DFT results

SevenNet-0+D3(BJ) (machine-learned potential) gives tetragonal CsNa₂SbO₄ [I4̄2m] (remark: without LO-TO splitting) a highest zone-center phonon of 698 cm-1.